First-principles data

HSE06+SOC predicts that the AlAs0.375P0.5Sb0.125/In0.3125Al0.6875As0.3125P0.6875 interface (substrate: GaAs(001)) has an Ec(In0.3125Al0.6875As0.3125P0.6875) - Ec(AlAs0.375P0.5Sb0.125) of 0.131 eV, an Ev(AlAs0.375P0.5Sb0.125) - Ev(In0.3125Al0.6875As0.3125P0.6875) of 0.148 eV, a calculated bandgap of AlAs0.375P0.5Sb0.125 of 1.762 eV and a calculated bandgap of In0.3125Al0.6875As0.3125P0.6875 of 2.042 eV.
r2SCAN+rVV10 with HSE06 band edges predicts that LaBO3(011) deposited on SiS2(100) has an Ev(LaBO3) - Ev(SiS2) of 1.22 eV and an Ec(LaBO3) - Ec(SiS2) of 4.08 eV.
r2SCAN with HSE06's opening gives an a-SiO2/largely crystalline HfO2 stack with a dipole layer of 75% V/25% Ge oxide (remark: a learned potential made the glass) a calculated band gap Eg of the slab of 3.052 eV.
r2SCAN+rVV10 with HSE06 band edges predicts that P4/mmm TlAlF4(001) on R-3m B6As(10-11) has an Ev(TlAlF4) - Ev(B6As) of -0.75 eV and an Ec(TlAlF4) - Ec(B6As) of 1.13 eV.
HSE06+SOC gives the In0.0625Ga0.9375P0.125Sb0.875/GaSb interface (substrate: GaSb(110)) an Ec(GaSb) - Ec(In0.0625Ga0.9375P0.125Sb0.875) of 0.202 eV, an Ev(In0.0625Ga0.9375P0.125Sb0.875) - Ev(GaSb) of -0.020 eV, a calculated bandgap of In0.0625Ga0.9375P0.125Sb0.875 of 0.411 eV and a calculated bandgap of GaSb of 0.593 eV.
r2SCAN with HSE06 band edges gives the Cr3Ge/InP(100) interface (remark: this method failed its lab check) an n-SBH of 0.49 eV and a p-SBH of 0.84 eV.
r2SCAN+rVV10 gives P21/c Pd7Se2(001) on R-3m LiCoO2(10-14) (remark: this method failed a lab check: work of separation) a work of separation of 1.39 J/m2.
r2SCAN+rVV10 predicts that Fm-3m Co2MnSi(110) on P4/nmm SrTiN2(001) (remark: this method failed a lab check: work of separation) has a work of separation of 1.06 J/m2.
r2SCAN+rVV10 gives the zircon-type ZrSiO4(100)–Sc(0001) interface (remark: this method failed its lab check) a work of separation of 1.96 J/m2, a work of adhesion (limited to the metal's work of cohesion) of 1.96 J/m2 and a Young contact angle θY of 72 degrees.
r2SCAN with HSE06 band edges predicts that TiNi3 on In2AsP(110) (remark: this method failed its lab check) has an n-SBH of -0.08 eV and a p-SBH of 0.84 eV.
r2SCAN+rVV10 with HSE06 band edges gives P63/mmc Al5C3N(0001) on R-3m RbTmS2(0001) (remark: 4f levels left out) an Ev(Al5C3N) - Ev(RbTmS2) of -2.25 eV and an Ec(Al5C3N) - Ec(RbTmS2) of -3.13 eV.
HSE06+SOC gives the CdSeTe (Te content 81.25%)/InSb interface (substrate: InSb(110)) an Ev(CdSe0.1875Te0.8125) - Ev(InSb) of -0.761 eV, a calculated bandgap of CdSe0.1875Te0.8125 of 1.093 eV and a calculated bandgap of InSb of 0.077 eV.
r2SCAN with HSE06 band edges predicts that the NbCr2/c-BN(001) interface (remark: this method failed its lab check) has an n-SBH of 3.52 eV and a p-SBH of 2.26 eV.
DFT-r2SCAN predicts that largely disordered Al/HfO2, interfacial oxygen 4.5 nm⁻² (remark: a learned potential made the glass; this method failed its lab check) has an effective workfunction Φ_eff of 3.543 eV.
r2SCAN with HSE06 band edges predicts that the LuSi/Si(100) interface, with W segregation (remark: this method failed its lab check) has an n-SBH of 0.33 eV and a p-SBH of 0.79 eV.
r2SCAN+rVV10 predicts that Na(110) on MgO(001) (rock salt structure) has an interface spacing of 2.98 Å.